DFT results

## In₃GaSe₃S (space group Pm)
SevenNet-l3i5+D3(BJ) (machine-learned potential) results
lowest optical phonon at the zone centre (negative if imaginary): 31.35 cm⁻¹

## Hg₄ZnSe₂Te₃ (space group R3m)
DFT (PBEsol) results
lowest optical phonon at the zone centre (negative if imaginary): 16.87 cm⁻¹

## Ca₂ZnGa₆ (space group C2/m)
MACE-MPA-0 (machine-learned potential) results
lowest optical phonon at the zone centre (negative if imaginary): 55.89 cm⁻¹

## BSi2P (space group I-42d)
SevenNet-l3i5 (machine-learned potential) results
lowest optical phonon at the zone centre (negative if imaginary): 167.8 cm⁻¹

## MnNi₅ (space group P6̄2m)
DFT (PBEsol) results
lowest optical phonon at the zone centre (negative if imaginary): 152.9 cm⁻¹

## HfTa2Mn3 (space group P4/mmm)
MACE-MPA-0 (machine-learned potential) results
lowest optical phonon at the zone centre (negative if imaginary): 78.67 cm⁻¹

## Zr₄CN₃ (space group P3̄m1)
DFT (PBEsol) results
lowest optical phonon at the zone centre (negative if imaginary): 114.9 cm⁻¹

## NaMg2AlS4 (space group I-42m)
DFT (PBEsol) results
lowest optical phonon at the zone centre (negative if imaginary): 107.1 cm⁻¹